Simulation summary

Within r2SCAN, of the electrons alone, tetragonal magnesium beryllium sulfide MgBe4S5 (I-4) is found to have an optical refractive index of 2.170 and a Δn of 0.004. Within LDA, of the electrons alone, at long wavelengths, orthorhombic TlCa2SbTe4 (Cmmm) is found to have an optical refractive index of 4.823 and a Δn of 0.444.